Computed values

- mercury(I) tungstate, 2D sheet: HSE06@PBE electron affinity (EA) 3.22 eV
- tin(II) oxide, 2D sheet: DFT (LDA) electron affinity (EA) 2.78 eV
- ordered GaTe0.5Se0.25S0.25, 2D sheet, +2.4% equibiaxial in-plane strain: SCAN (remark: doubtful) electron affinity (EA) 4.03 eV
- ZrPtS2Se2, 2D sheet, uniaxially strained by +4.5% along a shortest lattice vector, transverse dimensions unchanged: WC (remark: doubtful) electron affinity (EA) 5.33 eV
- ordered Ge0.5Sn0.5Se2, 2D sheet: HSE06+D3(BJ) electron affinity (EA) 5.32 eV
- RuNiCl6, 2D sheet, -1% equibiaxial in-plane strain: RPBE electron affinity (EA) 5.71 eV
- vanadium(IV) sulfide, 2D sheet, +2% equibiaxial in-plane strain: DFT-PBE electron affinity (EA) 5.88 eV
- WSSe, 2D sheet, +0.75% equibiaxial in-plane strain: DFT-PBE (remark: doubtful) electron affinity (EA) 4.24 eV
- ordered Sn0.5Ge0.5S, 2D sheet: DFT-r2SCAN electron affinity (EA) 3.77 eV
- thallium monoiodide, 2D sheet, +3% equibiaxial in-plane strain: PBE0@PBE electron affinity (EA) 2.05 eV
- PtS2, sheet: DFT-PBE electron affinity (EA) 4.59 eV
- GeSSe, 2D sheet, cell parameters taken from SnSSe: PW91 (remark: doubtful) electron affinity (EA) 5.85 eV
- HfTi2Se6, 2D sheet, +2.4% in-plane uniaxial strain perpendicular to the shortest lattice vector, other dimensions fixed: HSEsol (remark: doubtful: the step to a band edge, which was taken from another method's bands, may not hold here) electron affinity (EA) 5.16 eV
- MnNiCl4, 2D sheet, cell parameters taken from CdNiCl4: DFT-PBEsol electron affinity (EA) 5.69 eV
- CaZnBr4, sheet: DFT-PBEsol electron affinity (EA) 3.92 eV
- VSeTe, sheet, on the lattice of MoSeTe: DFT-PBE (remark: doubtful) electron affinity (EA) 4.73 eV
- WSTe, 2D sheet: DFT-PBE (remark: doubtful) electron affinity (EA) 3.07 eV
- MoW3Se6Te2, sheet: DFT-PBEsol (remark: doubtful) electron affinity (EA) 3.46 eV
- ZrPtS4, 2D sheet, uniaxially strained in-plane by -1%, normal to a shortest lattice vector: DFT-PBE electron affinity (EA) 5.25 eV
- WMoSe3Te, sheet, +0.75% uniaxial strain in its plane, at right angles to a shortest lattice vector: DFT-r2SCAN (remark: doubtful) electron affinity (EA) 4.12 eV
- copper monobromide, 2D sheet, cell parameters taken from CuI: DFT (LDA) electron affinity (EA) 3.35 eV
- ordered Bi2Te1.5Se1.5, 2D sheet, +0.75% equibiaxial in-plane strain: RPBE electron affinity (EA) 4.62 eV
- stannic selenide, 2D sheet: optB88-vdW electron affinity (EA) 5.54 eV
- BiSbTe3, 2D sheet, -0.5% equibiaxial in-plane strain: PBE0@PBE (remark: doubtful) electron affinity (EA) 3.74 eV
- Ge2SbScSe5, 2D sheet, -2% equibiaxial in-plane strain: WC (remark: doubtful) electron affinity (EA) 4.11 eV
- InGaSe2, sheet, +2% biaxial strain in its plane: HSE06@PBE electron affinity (EA) 4.08 eV
- zirconium(IV) selenide, 2D sheet: DFT (LDA) electron affinity (EA) 5.41 eV
- Sc2Sb2Se3Te3, sheet: DFT (LDA) (remark: doubtful) electron affinity (EA) 4.88 eV
- ordered W0.5Mo0.5O3, 2D sheet, uniaxially strained by -2.4% along a shortest lattice vector: PW91 (remark: doubtful) electron affinity (EA) 6.83 eV
- aluminium triiodide, 2D sheet, +1% equibiaxial in-plane strain: DFT-PBE electron affinity (EA) 3.84 eV
- ordered InTe0.25Se0.625S0.125, 2D sheet: DFT-PBEsol electron affinity (EA) 4.26 eV
- HfSnSe2S2, 2D sheet, uniaxially strained in-plane by +0.8%, normal to a shortest lattice vector: DFT-HSE06 (remark: doubtful) electron affinity (EA) 6.24 eV